First-principles data

At the r²SCAN level, the trigonal ordered AlP0.5As0.5(11-20) surface (#156) (6.0 Å thin film) shows an E_vac − E_VBM of 5.81 eV.
According to PBEsol+D3, neutral Zn_Si in rhombohedral zinc metasilicate (ZnSiO3) (#155) (vs. pure elements, 40 atoms/cell) (remark: doubtful: it includes the strain energy of another functional's geometry) has a formation enthalpy of 6.10 eV.
At the GGA-PBEsol level, neutral v_N (next to 1 Al and 5 Sc) in monoclinic ordered Sc0.8Al0.2N (#12) (vs. pure elements, 30 atoms/cell) shows a formation enthalpy of 3.40 eV.
According to GGA-PBEsol, titanium-site vanadium in hexagonal ZrTiInC (#187) (dopant: V, 12.5%) has a lattice parameter a of 3.216 Å, a cell parameter along the c axis of 14.44 Å, an average of the 3 shortest interatomic distances from the doping site of 2.064 Å and a ΔV_atom/V_atom of -0.751 %.